With r²SCAN, we obtain for Cs3LaY2S6 (Cm) a mean distance from the Y site to its 6 nearest neighbours of 2.788 Å.
With HSE, we obtain for B3 aluminum arsenide a computed band gap of 2.12 eV. Experiment gives AlAs (F-43m) a band gap of 2.16 eV (approximate).
Calculations on SrCu2SiS4 (I-42m) (+1.2% (001) biaxial strain) with r²SCAN+D3(BJ)-ATM (remark: without LO-TO splitting) yield a highest zone-center phonon frequency of 523 cm-1.
With HSE, we obtain for Zn3Al (Pm-3m) a density of states within about 0.4 eV of the Fermi level of 0.262 states/eV per atom and a highest zone-centre vibration of the computed cell of 253.7 cm⁻¹.
With r²SCAN-L, we obtain for MnFeAl2 (P4/mmm) (remark: doubtful: it includes the strain energy of another functional's geometry) a formation energy of -0.35 eV/atom.
With r²SCAN+rVV10, we obtain for RuGe2 (Pnnm) (at the lattice parameters of PtGe2) a computed band gap of 0.00 eV.
With GGA-PBEsol, we obtain for Ca6S5Se (C2/m) a transverse speed of sound in a polycrystal of 3.736 km/s and an elastic Debye temperature of 434.0 K.
Calculations on BaYSe2F (P4/mmm) with r²SCAN yield a formation energy of -2.88 eV/atom.